Computed values

compound  case  functional  remark  E$_B$(C 1s) (adsorbate-free surface E$_{vac}$ = 0, calibrated to one experimental line) [eV]
amorphous SiO$_2$ with a surface Si-CH$_3$ density of 4.1 nm⁻²  C atom (bonded to 3 H and Al; one of 2 alike) of intact adsorbed AlMe2(OiPr), adsorbed at a surface density of 0.69 × 10¹⁴ per cm²  r2SCAN ΔSCF on r2SCAN+rVV10 geometries  its lab check passed, but had no case like this; one small patch, and a learned potential made the glass  288.02